| Compound | Symmetry | Method | Remark | Net magnetic moment [μB/atom] |
|---|---|---|---|---|
| Gd3Bi2O8 | Cm | r²SCAN+rVV10 | the magnetic order is undecided | 0.00 |
| ordered SiTe₀.₂₅Se₀.₇₅ | Pmn2₁ | r²SCAN+rVV10 | - | 0.00 |